{"compound": "tetragonal K₂CaCdBi₂", "space_group": "P4̄m2, no. 115", "method": "r2SCAN meta-GGA", "remark": "without LO-TO splitting", "maximum zone-center phonon frequency (no LO-TO splitting) [1/cm]": 193}
{"compound": "tetragonal Si₃GeSn₂", "space_group": "I4̄m2, no. 119", "method": "GLLB-SC", "me* [m_e]": 0.10}